Simulation summary

RbBaBiO₄ [No. 107] was studied in HSE06, where its calculated smallest valence-to-conduction band separation at the same k-point equals 2.86 eV, its bandgap calculated with spin–orbit coupling (SOC) equals 2.46 eV and its calculated direct gap Eg,dir with spin-orbit coupling included equals 2.86 eV.
Within r2SCAN shifted to the HSE06 gap, Zn₂WMoN₄ [No. 187] is found to have an ordinary index no at 589 nm (E ⊥ c) of 4.09 and a c-axis refractive index at 589 nm of 3.19.
Within r2SCAN+rVV10 shifted to the HSE06 gap, Rb₂LaNpTe₄ [No. 10] is found to have a refractive index in the long-wavelength limit of 2.43, an ε∞ of 5.91, a refractive index at 589 nm of 2.82, a Δn(λ → ∞) of 0.219, a refractive-index anisotropy at 589 nm of 0.582 and a lowest photon energy with direct absorption coefficient α_dir ≥ 1 μm⁻¹ of 2.17 eV.
Ba2Sr2Pt [P4/mmm] was studied in r2SCAN, where its orbital-resolved DOS at EF for Ba 5d (eV⁻¹ per Ba atom) equals 0.70, its orbital-resolved DOS at EF for Sr 4d (eV⁻¹ per Sr atom) equals 0.68 and its orbital-resolved DOS at EF for Pt 5d (eV⁻¹ per Pt atom) equals 0.053.
RbLiCdSe₂ [No. 119] was studied in r2SCAN+rVV10 shifted to the HSE06 gap, where its refractive index in the long-wavelength limit equals 2.21, its ε∞ equals 4.87, its refractive index at 589 nm equals 2.35, its Δn(λ → ∞) equals 0.006, its refractive-index anisotropy at 589 nm equals 0.008 and its lowest photon energy with direct absorption coefficient α_dir ≥ 1 μm⁻¹ equals 2.57 eV.
Within r2SCAN, VCr₅Ir₆ [No. 71] is found to have a D(EF) with spin-orbit interaction of 0.91 per eV per atom and a cohesion energy calculated with SO coupling of 5.34 eV/atom.
Within r2SCAN, Au₂ZnAl [No. 99] is found to have a spectral position of the reflectivity minimum of 560 nm and a reflectance at the local minimum of the reflection spectrum of 60 %.
ZrRhSi [No. 11] was studied in r2SCAN, where its mean net atomic charge of Zr from Bader analysis equals 1.62 e, its mean net atomic charge of Rh from Bader analysis equals -1.11 e and its mean net atomic charge of Si from Bader analysis equals -0.51 e.